Crystal, Space group, System, Theory, Remark, Result
pseudomorphic Ni on Zn(0001), -, 2 monolayers, r2SCAN+rVV10, -, "work function 4.73 eV; shortest adlayer–Zn(substrate) interatomic distance, first adlayer 2.50 Å; Bader charge q per atom, first atomic layer -0.05 e; surface-layer spin moment per atom, magnitude, from Hirshfeld analysis 0.90 μB; d-band center of the top layer relative to the Fermi level -1.76 eV"
"SiO2 (amorphous, dried, strained and exposed Si, free OH: 1.4/nm²)", -, "O atom (bonded to H and P; accepting an H bond from O, donating an H bond to O; one of 2 alike) of intact adsorbed BuPO3H2, coverage 0.69 per nm²", r2SCAN ΔSCF on r2SCAN+rVV10 geometries, "its lab check passed, but had no case like this; one small patch, and a learned potential made the glass; the surface is metastable, as it has a lower form; at best metastable, as a reacted form is lower", "O 1s BE (vs. E_vac of the adsorbate-free surface, one-point calibration to experiment) 539.48 eV; O 1s relative binding energy (substrate line set to zero) 1.31 eV; initial-state term of ΔEB(O 1s) relative to the substrate line 1.29 eV; ΔBE_final(O 1s) vs. substrate peak 0.02 eV"
adatom of niobium on the D022-ordered Al3Nb(110) surface terminated by aluminum, -, "ideal cut, lowest-energy termination", r2SCAN + transition-state theory with r2SCAN vibrations, this method missed its lab check on pure metals' adatoms; its lowest form is Nb on Al's site plus Al adatom; may include the magnetism of the slab's underside; uses lower magnetic states in which it wasn't relaxed, "log10 D of the defect itself, not weighted by its concentration, in cm²/s at 300 °C across [-110] -15.0; log₁₀ δD (surface mass transport, cm³/s, 100 °C, across [-110], stoichiometric) -58.3; log₁₀ δD (surface mass transport, cm³/s, 300 °C, across [-110], stoichiometric) -40.9; log₁₀ δD (surface mass transport, cm³/s, 400 °C, across [-110], stoichiometric) -36.1"
"P21/c HfO2 with 6.25% of the cations replaced by Al, charge-balanced by O vacancies at 1.56% site concentration", -, "clamped to the polar phase's (001) plane at +1% biaxial strain, in its own lowest orientation, one quasi-random Hf30Al2O63 cell", DFT-LDA, not checked against measurements, shortest cell edge in the pseudocubic setting 5.008 Å; second-longest pseudocubic lattice parameter 5.094 Å; longest pseudocubic lattice constant 5.218 Å
Al3Y, P63/mmc, Y–vacancy pair on the Al sublattice, RPBE + transition-state theory with r2SCAN vibrations, the same calculation in r2SCAN missed its lab check on diffusion in compounds, "log10 D_defect (cm²/s) at 300 °C, in-plane (⊥ c) -20.4"
Ca-Ta co-doped wurtzite AlN with 16.7% Ca and 8.33% Ta on the cation sites, -, "stress-free, one quasi-random Al36Ca8Ta4N48 cell", HSE, the same calculation in r2SCAN+rVV10 missed its lab check, ε∞ (E ⊥ c) 4.61; high-frequency relative permittivity ε∞ along c 4.76
β-Si3N4(0001) with 6.0 OH and 6.0 NH per nm², -, "bis(ethylcyclopentadienyl)ruthenium adsorbed on a full inhibitor layer of (dimethylamino)trimethylsilane (bound by SiMe3(NMe2) + H* → SiC3H9* + C2H7N; 2.0 per nm²), less one molecule per cell,, 1.50 nm² cell", rev-vdW-DF2//r2SCAN+rVV10, not checked against measurements; the slab has a lower form, "energy of molecular adsorption, with negative values meaning bound -0.99 eV"
chlorinated (110) surface of rutile TiO2 bearing 2.6 Cl/nm² at terminal sites and 2.6 Cl/nm² at bridging sites, -, "etch step *TiCl2 + *O + HF(g) + HF(g) → *TiCl2-F + *O-H + HF(g) (HF splitting its H-F bond over TiCl2 and O, with a second HF as the proton's relay), at a site where one Ti atom starts bonded to O at 1.83, O at 1.84, O at 1.96, O at 2.01, Cl at 2.47, Cl at 2.50 Å, 1.15 nm² cell", RPBE//r2SCAN+rVV10, not checked against measurements; includes the strain of a crowded layer; other bonds change too; sensitive to the slab's thickness; the product isn't quite the equation's, "reaction energy from the separated reactants to the separated products 0.23 eV; reaction energy from the separated reactants to the adsorbed products, before desorption -0.09 eV; ΔE_des of the gaseous product 0.33 eV"
gaseous Hf(OSiH2OSiH2(cyclo[CHCHCHCHCH]))Cl3, -, -, ωB97X-D3(BJ), -, μ_tot 3.47 D
MgF2(110), -, "reaction Mg* + F* + Al(CH3)3(g) → Mg(CH3)* + AlF(CH3)2(g) at a top Mg atom (originally bonded to 5 F), 1.58 nm² cell", RPBE//r2SCAN+rVV10, not checked against measurements; a state may be metastable, reaction energy of the ligand's uptake 1.51 eV
cyclo[C(CH2)CCCHCH] adsorbed on Sc/Si-terminated ScSi(010) (axes c < a < b), -, -, rev-vdW-DF2, -, net adsorbate charge (Bader partitioning of the electron density) -2.56 e; change in work function due to adsorption of one adsorbate per 1.16 nm² 0.38 eV; highest harmonic vibrational frequency of the adsorbate 3101 cm-1
polar orthorhombic (Pca21) ZrO2 with Fe on 18.8% of the cation sites and compensating vacancies on 4.69% of the O sites, -, "stress-free, one quasi-random Zr26Fe6O61 cell, single domain, axis 1 the long one and 3 along the polarization as counted from fluorite", GGA-PBEsol, "not checked against measurements; the gap is narrow, which makes responses unsure", elastic constant C44 59 GPa; elastic constant C55 43 GPa; elastic constant C66 75 GPa